Simulation summary

Q: What does r2SCAN give for the (1 0 2) surface plane of Cs2MgAu4 in Pnma, no. 62?
A: The workfunction is 2.42 eV.

Task: estimate the r2SCAN+rVV10 result for Sc2RuCd in Fm-3m, no. 225.
Answer: elastic shear modulus 33 GPa and elastic modulus 91 GPa

Q: What does PBEsol+DMFT at 600 K with a fixed double counting, paramagnetic give for Ti3Mn4Al in P4/mmm (double counting: fixed, bands: pbesol, kelvin: 600)?
A: The charge gap of the paramagnetic DMFT solution is 0.0 eV, the m*/m_DFT from DMFT is 2.29, the Sommerfeld constant per formula unit calculated within DMFT is 73.5 mJ/(mol K²), the largest long-time local moment (z component, paramagnetic DMFT) is 1.24 μB and the largest DMFT instantaneous on-site magnetic moment (z component) is 2.31 μB.

Q: What does r2SCAN give for LiTa12O12 in Im-3m, no. 229?
A: The B0 is 274 GPa.